Simulation summary

L10 PtPd [No. 123], ε<sub>biax</sub> = -0.5% in the (001) plane; rVV10; DOS within ~0.2 eV of E<sub>F</sub> 1.987 states/eV per atom; total energy per atom referenced to zero strain 0.502 meV per atom; ⟨σ<sub>∥</sub>⟩ (tension positive) -0.901 GPa
LaYAl<sub>2</sub>O<sub>6</sub> [No. 121], ε<sub>biax</sub> = -3.6% in the (001) plane; HSE06@PBE; computed VBM–CBM gap 5.0 eV
Ge4ScBi3Te10 [Pm]; PET-OMAD-S (machine-learned potential); atomic volume 31 Å^3/atom
Al2PSb [R3m]; LAK; lowest zone-centre optic mode frequency (negative when imaginary) 89.35 cm^-1
Hf3ZrS5Se3 [Pm], +1.5% uniaxial strain along [100]; LDA; total energy per atom referenced to zero strain 2.039 meV per atom; stress along the uniaxial loading direction (positive for tension) 2.007 GPa
V<sub>2</sub>W<sub>3</sub> [No. 12], +1.2% strain applied along the [001] axis; PBE; DOS within ~0.2 eV of E<sub>F</sub> 0.620 states/eV per atom
W<sub>4</sub>S<sub>7</sub>Se [No. 6], -0.5% strain applied along the [010] axis; PET-MAD-S 1.6+D3(BJ) (machine-learned potential); atomic volume 18 Å^3/atom
MnCrTi<sub>2</sub> [No. 225]; r2SCAN+rVV10; DOS within ~0.2 eV of E<sub>F</sub> 1.605 states/eV per atom; mean Fermi velocity ⟨v<sub>F</sub>⟩ 3.322 10⁵ m/s